DFT results

DFT (r2SCAN) run on Sr3Co(CN)3 (#176) finished: V/N = 17.6 Å3/atom
DFT (r2SCAN) run on ScHf2ZrN4 (#123) finished: total magnetic moment per atom = 0.00 Bohr magnetons per atom
r2SCAN with independent particles and HSE06's gap, where absorption reaches 1 per μm run on AcCl3 (P63/m), gap: HSE06, wavelength: 589, thickness: 500 (remark: by direct transitions alone, 0.49 eV above the indirect gap) finished: photon energy at which the absorption coefficient reaches 1 μm⁻¹ = 6.87 eV
r2SCAN+rVV10 run on Li2AlCl5 (#4) finished: lowest optical phonon frequency at Γ = 47 cm-1, highest Γ-point phonon frequency including LO–TO splitting = 539 cm-1
DFT (r2SCAN) run on Sr3HgTa2O9 (#164) finished: V/N = 14.3 Å3/atom
DFT (r2SCAN) run on ZrTi2Tc2 (I4/mmm) finished: logarithmic average phonon frequency ω_log in r2SCAN = 20.3 meV, λ_L (clean limit, r2SCAN) = 54 nm, clean-limit coherence length (r2SCAN) = 157 nm, spread of SC gap Δ(k) over the FS, r2SCAN = 90 %, electron–phonon coupling constant times mean square phonon energy in r2SCAN = 273 meV², defect-free depairing current density j_dp = 22 MA/cm²
hybrid DFT (HSE06) run on LiBi2InTe4 (#166) finished: theoretical E_g (direct) = 0.49 eV
r2SCAN+D4 run on YSeF (#59) (remark: without LO-TO splitting) finished: highest phonon wavenumber at q = 0 (without LO–TO splitting) = 364 cm-1
DFT (r2SCAN) run on ZrTeSe (#164) finished: phonon-limited resistivity along the most conductive direction at 300 K = 116.00 μΩ cm, maximum-to-minimum directional resistivity ratio = 10.95, electrical resistivity due to phonon scattering at 77 K, calculated with Ziman's formula and the r2SCAN functional = 33.03 μΩ cm, temperature coefficient of resistivity (TCR) due to electron-phonon scattering at 300 K, calculated with r2SCAN = 0.35 % per K, τ_Drude (300 K, r2SCAN) = 9.2 fs, ħω_p (r²SCAN) = 1.79 eV
DFT (LDA) run on EuCl9 (#1) finished: 58.4 nm reflectivity calculated with time-dependent DFT = 8.4 %, 30.4 nm reflectivity calculated with time-dependent DFT = 0.40 %, 1/α at 58.4 nm (TDDFT) = 10.6 nm, 1/α at 30.4 nm (TDDFT) = 103.6 nm, optical penetration depth at 30.4 nm divided by that at 58.4 nm = 9.8
r2SCAN with spin-orbit coupling run on HfSeS (#156) finished: valence-band-edge Rashba constant calculated with r²SCAN = 0.00 eV Å, ΔE_valley (VBM, r2SCAN) = 0.000 meV
hybrid DFT (HSE06) run on Li4BeN2 (Immm) finished: theoretical E_g (direct) = 2.50 eV